First-principles data

Q: What does DFT (PBE) give for Ga substituting for Si (next to 4 Ge) in SnGe7Si2 in R3m (16.7% Ga)?
A: The DOS within ~0.4 eV of EF is 0.107 states/eV per atom.